{"compound": "TcOs", "space_group": "P-6m2", "system": "nonmagnetic calculation", "method": "r²SCAN", "D_calc [g cm⁻³]": 16.99, "cohesive energy [eV per atom]": 7.28, "N(E_F) [per eV per atom]": 0.696}
{"compound": "Al2Si2O7", "space_group": "C2/c", "method": "r²SCAN", "D_calc [g cm⁻³]": 3.19, "decomposition energy ΔE_d (compound minus competing phases) [meV/atom]": 8, "cohesive energy [eV per atom]": 6.44, "measured": "Al2Si2O7 (metakaolinite): density = 2.6 g/cm³ (298 K)"}
{"compound": "TaNb4Se2S2", "space_group": "C2/m", "method": "LDA", "surface energy γ of the lowest-energy face in its most stable termination [J m⁻²]": 0.68, "work function Φ for the most stable facet and termination [eV]": 5.28}
{"compound": "Ta2NiAs", "space_group": "P21/m", "method": "r²SCAN", "calculated bandgap [eV]": 0.00}
{"compound": "Ba3Mo2O7", "space_group": "I4/mmm", "method": "r²SCAN", "volume [Å^3/atom]": 14.8}
{"compound": "Sc15IrMo8O48", "space_group": "Fmm2", "method": "r²SCAN", "G-modulus [GPa]": 89, "Young's modulus E [GPa]": 232}
{"compound": "Rb2Pd3S4", "space_group": "Fddd", "method": "r2SCAN+rVV10", "magnetization M [μ_B/atom]": 0.00}
{"compound": "periclase (MgO)", "system": "neutral Va(O)", "method": "r2SCAN with the RPA's correction", "RPA-corrected vacancy formation energy of the most electronegative element [eV]": 7.53}
{"compound": "Y2Cu3Al5", "space_group": "Ibam", "method": "r²SCAN", "heat of formation [eV per atom]": -0.48}
{"compound": "MgPd3Ga2", "space_group": "P-3m1", "method": "r²SCAN", "heat of formation [eV per atom]": -0.67}
{"compound": "Zr3AlN(130) slab", "space_group": "Cmcm", "method": "the study of adsorption in BEEF-vdW (on RPBE's structures)", "BEEF-vdW ensemble uncertainty in the O adsorption energy [eV]": 0.28}
{"compound": "LiLa2SbO6", "space_group": "P21/c", "method": "r²SCAN", "elongation of the crystal's equilibrium form": 1.05, "Wulff shape flatness": 1.07, "Wulff area fraction of the main facet family [%]": 47, "weighted surface energy of the Wulff shape [J m⁻²]": 1.042, "ΔE_f (5 nm particle) [eV per atom]": -2.753, "sphericity of the equilibrium crystal shape": 0.89}
{"compound": "ScTiCN", "space_group": "R3m", "method": "r²SCAN", "D_calc [g cm⁻³]": 4.57, "decomposition energy ΔE_d (compound minus competing phases) [meV/atom]": 140, "cohesive energy [eV per atom]": 6.71, "N(E_F) [per eV per atom]": 0.09}
{"compound": "1T-SiTe2(01-13) slab", "space_group": "P-3m1", "method": "vdW-DF3-opt2", "surface energy [J m⁻²]": 0.26}
{"compound": "Hf5NiPb3", "space_group": "P63/mcm", "method": "r2SCAN+rVV10", "D_calc [g cm⁻³]": 13.93, "decomposition energy ΔE_d (compound minus competing phases) [meV/atom]": 7, "cohesive energy [eV per atom]": 5.53, "N(E_F) [per eV per atom]": 0.79}
{"compound": "FeCo2Sn3", "space_group": "Cmmm", "method": "r²SCAN", "elongation of the crystal's equilibrium form": 1.05, "Wulff shape flatness": 1.032, "Wulff area fraction of the main facet family [%]": 34, "weighted surface energy of the Wulff shape [J m⁻²]": 1.04, "ΔE_f (5 nm particle) [eV per atom]": 0.204, "sphericity of the equilibrium crystal shape": 0.93}